1. stannite InZn<sub>2</sub>CuS<sub>4</sub>, +0.8% uniaxial deformation along [110]: hybrid DFT (HSE06) lowest optical phonon frequency at Γ (imaginary shown as negative) 82.43 cm⁻¹
2. OsOI2 (Immm): vdW-DF-cx lowest optical phonon frequency at Γ (imaginary shown as negative) 65.32 cm⁻¹
3. Zn<sub>2</sub>MgO<sub>3</sub> (Immm, orthorhombic): DFT (PBEsol) lowest optical phonon frequency at Γ (imaginary shown as negative) 137.4 cm⁻¹, directionally averaged lattice thermal conductivity κ<sub>L</sub> at 300 K 10.88 W/m·K, orientation-averaged phonon thermal conductivity at 300 K for isotopically pure material 11.02 W/m·K
4. Ag<sub>5</sub>Ir (Cmmm, orthorhombic): DFT (PBEsol) lowest optical phonon frequency at Γ (imaginary shown as negative) 99.17 cm⁻¹
5. Cd<sub>7</sub>S<sub>5</sub>Se<sub>2</sub> (R3m, rhombohedral): Stillinger-Weber (force field) lowest optical phonon frequency at Γ (imaginary shown as negative) 35.68 cm⁻¹
6. Al<sub>2</sub>In<sub>3</sub>P<sub>2</sub>As<sub>3</sub> (R3m, rhombohedral): DFT (LDA) lowest optical phonon frequency at Γ (imaginary shown as negative) 35.56 cm⁻¹
7. LiPd2Sn (Fm-3m): BEEF-vdW lowest optical phonon frequency at Γ (imaginary shown as negative) 109.7 cm⁻¹
8. In<sub>5</sub>GaAs<sub>2</sub>Bi<sub>4</sub> (C2, monoclinic), same cell size and shape as In<sub>5</sub>GaAs<sub>2</sub>Sb<sub>4</sub>: DFT (r2SCAN) lowest optical phonon frequency at Γ (imaginary shown as negative) 19.74 cm⁻¹
9. Bi<sub>4</sub>Ga<sub>4</sub>CdSe (R3m, rhombohedral): PET-OMat-S+D3(BJ) (machine-learned potential) lowest optical phonon frequency at Γ (imaginary shown as negative) 19.80 cm⁻¹
10. GaAlN2 (P4/mmm): DFT (r2SCAN) lowest optical phonon frequency at Γ (imaginary shown as negative) 237.9 cm⁻¹, directionally averaged lattice thermal conductivity κ<sub>L</sub> at 300 K 27.82 W/m·K, in-plane (⊥ c) lattice thermal conductivity at 300 K 28.91 W/m·K, lattice thermal conductivity in the c direction at 300 K 25.64 W/m·K, orientation-averaged phonon thermal conductivity at 300 K for isotopically pure material 28.03 W/m·K
11. SnAgCu (R-3m, rhombohedral): PET-MAD-S 1.6 (machine-learned potential) lowest optical phonon frequency at Γ (imaginary shown as negative) 35.26 cm⁻¹
12. BiMgBaF (P4/nmm, tetragonal), under biaxial strain of +1% in the (001) plane: DFT (PBEsol) lowest optical phonon frequency at Γ (imaginary shown as negative) 57.06 cm⁻¹
13. HfFeIrIn (F-43m), +2.4% biaxial strain in the (110) plane: DFT (r2SCAN) lowest optical phonon frequency at Γ (imaginary shown as negative) 145.5 cm⁻¹
14. TiNbSi (I4/mmm, tetragonal), same cell size and shape as HfTiSi: DFT (r2SCAN) lowest optical phonon frequency at Γ (imaginary shown as negative) 105.0 cm⁻¹
15. SnSi<sub>2</sub> (Imm2, orthorhombic): DFT (r2SCAN) lowest optical phonon frequency at Γ (imaginary shown as negative) 75.09 cm⁻¹, directionally averaged lattice thermal conductivity κ<sub>L</sub> at 300 K 50.29 W/m·K, orientation-averaged phonon thermal conductivity at 300 K for isotopically pure material 58.81 W/m·K
16. HfGeSe<sub>4</sub> (I4<sub>1</sub>/a, tetragonal), +2.4% uniaxial deformation along [100]: SevenNet-0 (machine-learned potential) lowest optical phonon frequency at Γ (imaginary shown as negative) 56.14 cm⁻¹